First-principles data

When a neutral molybdenum-on-niobium antisite in ZrNbMoN3 (P-3m1, No. 164) (supercell of 48 atoms) is calculated with hybrid DFT (HSE06), the density of electronic states g(E) within roughly 0.4 eV on either side of the Fermi level is 0.328 states/eV per atom.

We ran DFT (PBEsol) on Y8As3Te4S (R-3m) and found that its density of electronic states g(E) within roughly 0.4 eV on either side of the Fermi level is 0.368 states/eV per atom.

When Hf6Al2N (Fm-3m, No. 225) is calculated with optB88-vdW, the density of electronic states g(E) within roughly 0.4 eV on either side of the Fermi level is 0.747 states/eV per atom.

When a neutral Ti-on-Te antisite in Ti3Te (Pm-3n) (32-atom cell) is calculated with hybrid DFT (HSE06), the density of electronic states g(E) within roughly 0.4 eV on either side of the Fermi level is 1.008 states/eV per atom.

We ran HSE12s on Pb substituting for Ti in L12 TiAl3 (Pm-3m) (6.25% Pb) and found that its density of electronic states g(E) within roughly 0.4 eV on either side of the Fermi level is 0.439 states/eV per atom.

When IrCu7 (P4/mmm, No. 123) is calculated with DFT (PBEsol), the density of electronic states g(E) within roughly 0.4 eV on either side of the Fermi level is 0.598 states/eV per atom.

When Sc substituting for Zr (site 2 of 2) in ZrMoN2 (R-3) (1 in 12) is calculated with DFT (PBEsol), the density of electronic states g(E) within roughly 0.4 eV on either side of the Fermi level is 0.309 states/eV per atom.

When a neutral platinum-site vacancy (site 1 of 4) in Ca2HfPt7P3 (I-4m2, No. 119) (supercell of 26 atoms) is calculated with hybrid DFT (HSE06), the density of electronic states g(E) within roughly 0.4 eV on either side of the Fermi level is 0.252 states/eV per atom.

We ran v2-sregTM on a neutral zirconium-on-hafnium antisite in ScHfZr2 (P4/mmm, No. 123) (supercell of 32 atoms) and found that its density of electronic states g(E) within roughly 0.4 eV on either side of the Fermi level is 1.429 states/eV per atom.

We ran DFT (PBEsol) on a neutral S vacancy (site 2 of 3) in Ti4PdS8 (C2/m) (26-atom cell) and found that its density of electronic states g(E) within roughly 0.4 eV on either side of the Fermi level is 0.456 states/eV per atom.

We ran DFT (PBEsol) on La6Al2NO (Fm-3m, No. 225) and found that its density of electronic states g(E) within roughly 0.4 eV on either side of the Fermi level is 0.588 states/eV per atom.

When a neutral silicon-on-carbon antisite in GeSiC (P-3m1, No. 164) (supercell of 24 atoms) is calculated with hybrid DFT (HSE06), the density of electronic states g(E) within roughly 0.4 eV on either side of the Fermi level is 0.042 states/eV per atom.